Simulation summary

Calculations on Pu₂NCl₃ (Iba2) with r²SCAN+U yield a total magnetic moment per atom of 0.00 μB per atom.
With r²SCAN, we obtain for Ti₂CuAl (P4/mmm) a total magnetic moment per atom of 0.00 μB per atom.
With r²SCAN+rVV10, we obtain for In₂USnTe₄ (P2/m) a total magnetic moment per atom of 0.00 μB per atom.
With r²SCAN+U, we obtain for Na2FeU2(C2O4)6·4H2O (P-1) a total magnetic moment per atom of 0.15 μB per atom.